| Crystal | Space group | System | Functional | Remark | Result |
|---|---|---|---|---|---|
| cubic Y2O3 | Ia-3 | Fe on Y's site, on the Y site with 6 O neighbours at a mean 2.28 Å, net spin 5 μB at charge 0 and 4 μB at charge -1 | r²SCAN | this method missed its lab check | (0/-1) level relative to the valence band maximum 2.94 eV; (0/-1) level's depth below the conduction band minimum 1.73 eV |
| cubic SrTiO3 | Pm-3m | interstitial Ar | HSE06 | the carriers may be the host's own; a lower state may be missing; the guest may have taken a host atom's site; the host's gap is unsure; this method missed its lab check | (+2/0) level relative to the valence band maximum 1.97 eV; (+2/0) level's depth below the conduction band minimum 1.36 eV |